Relaxed structures from a DFT study of a regular O atom (as a self-trapping site) near the interface of SiO2 on the polar faces of 4H-SiC

They can include metastable forms and reference structures, such as a clean host or a free molecule. Learned potentials proposed many of the starting structures, and made any amorphous part.

A periodic cell (C91H8O63Si120, charge +1, net moment 1 μB), relaxed in HSE06:
282
Lattice="11.0972 0 0 -0.4268 11.089 0 -0.8096 0.6209 25.9901" pbc="T T T"
C 4.056 4.634 0.509
C 3.166 7.625 0.633
C 7.963 1.048 0.736
C 4.933 1.634 0.655
C 0.965 5.298 0.724
C 6.154 6.863 0.709
C 8.272 9.032 0.708
C 10.85 0.114 0.775
C 1.885 2.382 0.769
C 10.012 3.051 0.799
C 7.029 3.89 0.785
C 9.185 6.066 0.806
C 0.182 8.291 0.812
C 5.303 9.818 0.787
C 2.317 10.562 0.768
Si 3.626 2.899 1.238
Si 2.75 5.855 1.174
Si 5.732 5.131 1.296
Si 4.873 8.088 1.335
Si 1.895 8.822 1.349
Si 7.031 10.329 1.275
Si 1.457 0.663 1.387
Si 6.592 2.176 1.356
Si 0.603 3.579 1.393
Si 8.734 4.319 1.395
Si -0.228 6.59 1.443
Si 7.85 7.326 1.352
Si 9.978 9.502 1.382
Si 4.032 11.045 1.366
Si 9.632 1.365 1.506
C 2.749 5.842 3.127
C 6.594 2.15 3.241
C 3.62 2.898 3.166
C 5.726 5.111 3.198
C 7.876 7.318 3.235
C 4.876 8.072 3.219
C 1.905 8.805 3.236
C 7.034 10.313 3.194
C 4.035 11.036 3.246
C 1.468 0.668 3.267
C 9.601 1.387 3.34
C 0.618 3.608 3.269
C 8.734 4.357 3.267
C -0.222 6.571 3.293
C 9.999 9.521 3.264
Si 5.307 3.388 3.845
Si 2.34 4.126 3.823
Si 4.446 6.342 3.824
Si 6.589 8.573 3.835
Si 6.169 0.429 3.864
Si 3.183 1.18 3.859
Si 0.209 1.896 3.925
Si 8.296 2.633 3.893
Si 10.443 4.844 3.894
Si 7.434 5.595 3.855
Si 1.497 7.074 3.853
Si 9.579 7.806 3.891
Si 3.605 9.308 3.867
Si 0.617 10.027 3.883
Si 8.723 10.751 3.902
C 5.313 3.379 5.743
C 2.345 4.124 5.734
C 7.441 5.595 5.745
C 4.453 6.342 5.727
C 1.495 7.072 5.747
C 6.59 8.565 5.734
C 6.17 0.415 5.755
C 3.185 1.172 5.76
C 0.202 1.896 5.797
C 8.296 2.63 5.771
C 10.443 4.848 5.771
C 9.585 7.806 5.771
C 3.608 9.303 5.76
C 0.622 10.028 5.776
C 8.724 10.753 5.781
Si 1.484 0.666 6.405
Si 9.58 1.393 6.386
Si 6.586 2.135 6.378
Si 3.614 2.89 6.388
Si 0.642 3.627 6.381
Si 8.728 4.359 6.372
Si 5.73 5.109 6.36
Si 2.764 5.841 6.383
Si -0.214 6.576 6.371
Si 7.865 7.325 6.362
Si 4.886 8.065 6.37
Si 1.909 8.796 6.39
Si 10.012 9.529 6.4
Si 7.016 10.275 6.397
Si 4.038 11.024 6.391
C 8.731 4.358 8.248
C 5.725 5.113 8.241
C -0.211 6.583 8.244
C 7.861 7.334 8.235
C 1.48 0.671 8.292
C 9.576 1.391 8.257
C 6.58 2.126 8.258
C 3.614 2.886 8.284
C 0.646 3.629 8.258
C 2.76 5.843 8.278
C 4.887 8.065 8.263
C 1.908 8.798 8.278
C 10.011 9.536 8.281
C 7.013 10.28 8.286
C 4.035 11.022 8.286
Si 6.992 3.856 8.836
Si 9.165 6.115 8.825
Si 7.875 0.916 8.919
Si 4.884 1.65 8.943
Si 1.912 2.4 8.928
Si 10.042 3.104 8.851
Si 4.035 4.607 8.92
Si 1.056 5.346 8.914
Si 6.166 6.831 8.89
Si 3.191 7.565 8.918
Si 0.201 8.3 8.903
Si 8.298 9.045 8.905
Si 5.31 9.783 8.924
Si 2.334 10.522 8.918
Si -0.662 11.265 8.911
C 10.054 3.092 10.709
C 6.981 3.848 10.682
C 9.162 6.122 10.669
C 7.878 0.923 10.824
C 1.908 2.411 10.828
C 4.038 4.609 10.821
C 1.052 5.343 10.818
C 6.165 6.831 10.781
C 3.193 7.568 10.819
C 0.194 8.295 10.788
C 8.295 9.046 10.795
C 5.309 9.784 10.824
C 2.328 10.525 10.802
C -0.669 11.276 10.797
C 4.879 1.651 10.867
Si 8.728 4.358 11.092
Si 1.47 0.678 11.411
Si 5.769 5.096 11.391
Si -0.26 6.563 11.4
Si 7.88 7.301 11.39
Si 1.895 8.801 11.422
Si 10.011 9.544 11.398
Si 7.018 10.282 11.444
Si 9.584 1.427 11.461
Si 6.603 2.166 11.456
Si 3.599 2.904 11.507
Si 0.602 3.624 11.463
Si 2.763 5.846 11.458
Si 4.899 8.062 11.469
Si 4.02 11 11.486
C 8.743 4.333 12.813
C 1.476 0.677 13.262
C 5.82 5.079 13.264
C -0.285 6.53 13.295
C 7.902 7.266 13.279
C 1.878 8.795 13.291
C 10.017 9.556 13.262
C 7.02 10.279 13.326
C 9.583 1.451 13.428
C 6.621 2.177 13.38
C 0.564 3.625 13.407
C 2.785 5.858 13.356
C 4.92 8.054 13.403
C 4.019 10.978 13.402
C 3.582 2.922 13.461
Si 10.193 4.792 13.847
Si 7.639 5.435 13.793
Si 9.595 7.814 13.847
Si 8.355 2.881 13.877
Si 4.556 6.297 13.924
Si 1.42 7.071 13.897
Si 0.617 10.046 13.886
Si 8.728 10.773 13.932
Si 6.168 0.429 13.971
Si 3.16 1.147 13.966
Si 0.225 1.872 13.997
Si 5.349 3.415 13.964
Si 2.244 4.198 14.047
Si 6.665 8.525 13.963
Si 3.554 9.213 14.039
C 8.718 4.407 15.13
H 1.258 7.142 15.343
O 4.797 6.16 15.547
O 9.539 7.943 15.473
O 0.668 10.215 15.525
O 6.061 0.446 15.582
O 2.95 1.026 15.59
O 5.515 3.632 15.588
O 6.995 8.559 15.587
O 3.321 8.934 15.649
O 8.736 10.509 15.557
O 0.429 1.658 15.65
O 1.983 4.488 15.656
Si 8.489 9 16.13
Si 1.527 0.543 16.223
H 8.7 4.448 16.215
Si 5.182 4.914 16.522
H 10.403 1.785 17.102
Si 2.393 5.136 17.096
O 2.438 6.75 17.081
Si 3.07 8.246 17.116
Si 6.217 0.75 17.15
O 7.45 1.773 17.321
O 3.871 4.568 17.394
O 4.884 1.463 17.744
O 6.264 5.278 17.654
O 8.751 8.943 17.693
O 4.527 8.19 17.794
O 1.219 11.492 17.819
O 6.063 10.404 17.859
O 10.014 1.547 17.951
O 2.071 9.098 18.058
O 1.501 4.59 18.326
Si 8.603 2.159 18.386
O 8.71 3.781 18.503
Si 5.572 9.07 18.641
O 8.942 6.48 18.707
Si 8.384 7.985 18.938
Si 1.471 10.318 18.938
O 6.774 8.072 19.04
Si 4.546 2.218 19.142
O 2.985 2.607 19.27
Si 5.872 5.038 19.251
O 5.474 3.486 19.411
Si 8.69 5.073 19.482
Si 1.881 3.71 19.649
H 4.823 5.937 19.721
O 0.062 10.019 19.654
O 8.167 1.465 19.78
O 4.859 9.559 19.989
O 7.216 5.227 20.131
O 0.527 3.007 20.188
O 2.506 10.656 20.158
O 4.952 1.165 20.286
O 9.043 8.592 20.265
O 9.782 4.85 20.643
Si 4.053 10.766 20.668
Si 10.085 9.69 20.814
O 2.433 4.657 20.873
Si 8.671 1.166 21.278
Si -0.516 3.597 21.289
O 9.242 10.977 21.31
O 9.541 2.46 21.737
O 1.058 6.7 21.762
O -0.241 9.017 22.071
O 7.35 0.938 22.209
Si 1.653 5.245 22.17
O 4.515 10.682 22.22
O 0.41 4.22 22.486
Si 0.197 7.638 22.757
Si 5.623 11.528 23.059
O 9.975 6.794 23.219
O 2.531 5.495 23.51
O 5.226 1.566 23.846
O 1.145 7.922 24.048
O 8.828 4.465 24.128
O 4.124 3.702 24.243
O 9.757 2.034 24.338
O 5.075 5.995 24.326
O 3.934 8.188 24.285
O 6.679 8.245 24.304
O 6.164 10.651 24.296
O 2.625 1.588 24.383
O 2.383 10.12 24.351
O 8.712 10.377 24.358
O -0.001 11.25 24.351
Si 9.592 5.878 24.481
Si 3.678 5.175 24.606
Si 4.081 2.204 24.755
Si 5.316 7.517 24.828
Si 2.438 8.565 24.769
Si 7.313 9.677 24.84
Si 1.499 11.326 24.913
Si 9.631 11.63 24.9
Si 8.795 3.123 25.062
O -0.101 5.672 25.311
O 7.445 2.144 25.356
O 8.561 6.767 25.373
H 0.993 3.011 25.665
H 6.25 4.497 25.681
H -0.646 8.865 25.707
H 4.465 10.45 25.685
